* orthorhombic IrZn₂Sb [No. 63]: r2SCAN+rVV10 net magnetization 0.00 μB/atom
* hexagonal Y₃O₅ [No. 193]: r2SCAN net magnetization 0.00 μB/atom
* CaCuO2 [C2/m]: HSE06 net magnetization 0.00 μB/atom
* orthorhombic TaRhZn [No. 65]: r2SCAN net magnetization 0.00 μB/atom
* triclinic MnAuF₃ [No. 1]: r2SCAN+U (remark: the magnetic order is undecided) net magnetization 0.05 μB/atom
* tetragonal Y₂AgCuO₄ [No. 139]: r2SCAN net magnetization 0.00 μB/atom
* tetragonal Ba₁₂Lu₅Bi₉O₄₂ [No. 87]: r2SCANh net magnetization 0.00 μB/atom
* hexagonal TiNbSe₃ [No. 182]: vdW-DF3-opt2 net magnetization 0.01 μB/atom